First-principles data

* Mo2N (molybdenum nitride) (I41/amd), Ru impurity, Δμi ≤ 0 and vacancy E_f ≥ 0 as the only bounds on the rich limits, no limits from other compounds: r2SCAN (remark: this method missed its lab check; the host's order may not be its lowest; the perfect host can distort, which makes this less sure; may not be converged with the cell's size; this route is in doubt) equilibrium activation energy of diffusion by Mo vacancies, from its most stable site (Mo-rich) 2.37 eV, equilibrium activation energy of diffusion by Mo vacancies, from its most stable site (N-rich) 2.35 eV